First-principles data

We ran LAK on r²SCAN geometries on 4H-SiC (P63mc) with Bi on 2.08% of the C sites (1.0×10²¹ cm⁻³) (periodic array of neutral dopants, site beside 4 Si (hexagonal), at the undoped r2SCAN lattice, site symmetry 3m, no spin-orbit coupling) (remark: not checked against measurements; another form is close in energy, and other methods may prefer it; its carriers are neither clearly free nor bound; the valence band edge is ill-defined) and found that its theoretical in-gap impurity band centroid above the valence band edge is 0.27 eV, its theoretical in-gap impurity band minimum (energy above the VBM) is 0.04 eV, its theoretical energy above the VBM of the top of the impurity band in the bandgap is 0.48 eV, its occupancy of the in-gap impurity band is 100 %, its Bi contribution to the impurity band in the band gap is 28 % and its contribution from the neighbours of Bi to the impurity band in the band gap is 14 %.
When 2H-MoSe2 (P63/mmc) with N on 6.25% of the Se sites (2.0×10²¹ cm⁻³) (bulk layered crystal, periodic array of neutral dopants, at the undoped r2SCAN+rVV10 lattice, no spin-orbit coupling) is calculated with r²SCAN on r²SCAN+rVV10 geometries (remark: not checked against measurements; its carriers are neither clearly free nor bound; the valence band edge is ill-defined), the theoretical in-gap impurity band centroid above the valence band edge is 0.05 eV, the theoretical in-gap impurity band minimum (energy above the VBM) is -0.37 eV, the theoretical energy above the VBM of the top of the impurity band in the bandgap is 1.05 eV, the occupancy of the in-gap impurity band is 50 %, the N contribution to the impurity band in the band gap is 9 % and the contribution from the neighbours of N to the impurity band in the band gap is 62 %.
When S-doped SnO2 (P42/mnm, 3.12% of O sites substituted, 1.7×10²¹ cm⁻³) (periodic array of neutral dopants, at the undoped r2SCAN lattice, site symmetry m, no spin-orbit coupling) is calculated with LAK on r²SCAN geometries (remark: not checked against measurements; another form is close in energy, and other methods may prefer it; the valence band edge is ill-defined), the theoretical in-gap impurity band centroid above the valence band edge is 0.31 eV, the theoretical in-gap impurity band minimum (energy above the VBM) is 0.28 eV, the theoretical energy above the VBM of the top of the impurity band in the bandgap is 0.36 eV, the occupancy of the in-gap impurity band is 100 %, the S contribution to the impurity band in the band gap is 45 % and the contribution from the neighbours of S to the impurity band in the band gap is 3 %.
When ZnO (P63mc) at a doping level of 1.2×10²¹ cm⁻³ (2.78% substitution of Zn by Sb) (without spin-orbit coupling, r2SCAN cell size and shape kept as before doping, periodically spaced neutral dopants, local point group 3m) is calculated with TASK on r²SCAN geometries (remark: not checked against measurements; another form is close in energy, and other methods may prefer it), the theoretical in-gap impurity band centroid above the valence band edge is 0.33 eV, the theoretical in-gap impurity band minimum (energy above the VBM) is 0.20 eV, the theoretical energy above the VBM of the top of the impurity band in the bandgap is 0.39 eV, the occupancy of the in-gap impurity band is 100 %, the Sb contribution to the impurity band in the band gap is 19 % and the contribution from the neighbours of Sb to the impurity band in the band gap is 51 %.
When GaAs (F-43m) with O on 3.7% of the As sites (8.1×10²⁰ cm⁻³) (periodic array of neutral dopants, at the undoped r2SCAN lattice, no spin-orbit coupling) is calculated with HSE06 on r²SCAN geometries (remark: not checked against measurements; its carriers are neither clearly free nor bound), the theoretical in-gap impurity band centroid above the valence band edge is 1.00 eV, the theoretical in-gap impurity band minimum (energy above the VBM) is 0.00 eV, the theoretical energy above the VBM of the top of the impurity band in the bandgap is 1.45 eV, the occupancy of the in-gap impurity band is 50 %, the O contribution to the impurity band in the band gap is 7 % and the contribution from the neighbours of O to the impurity band in the band gap is 35 %.
When 4H-SiC:Te (P63mc, [Te] = 1.3×10²¹ cm⁻³, 2.78% of Si sites) (uncharged dopants in a regular array, each on a quasi-cubic site next to 4 carbon atoms, r2SCAN lattice as before doping, mirror-only site symmetry, SOC ignored) is calculated with r²SCAN (remark: not checked against measurements; another form is close in energy, and other methods may prefer it), the theoretical in-gap impurity band centroid above the valence band edge is 1.91 eV, the theoretical in-gap impurity band minimum (energy above the VBM) is 1.71 eV, the theoretical energy above the VBM of the top of the impurity band in the bandgap is 2.13 eV, the occupancy of the in-gap impurity band is 100 %, the Te contribution to the impurity band in the band gap is 32 % and the contribution from the neighbours of Te to the impurity band in the band gap is 33 %.
When 3C-SiC (F-43m) with Ge on 3.12% of the C sites (1.5×10²¹ cm⁻³) (periodic array of neutral dopants, at the undoped r2SCAN lattice, no spin-orbit coupling) is calculated with LAK on r²SCAN geometries (remark: not checked against measurements; the valence band edge is ill-defined), the theoretical in-gap impurity band centroid above the valence band edge is 0.35 eV, the theoretical in-gap impurity band minimum (energy above the VBM) is 0.18 eV, the theoretical energy above the VBM of the top of the impurity band in the bandgap is 0.53 eV, the occupancy of the in-gap impurity band is 100 %, the Ge contribution to the impurity band in the band gap is 25 % and the contribution from the neighbours of Ge to the impurity band in the band gap is 17 %.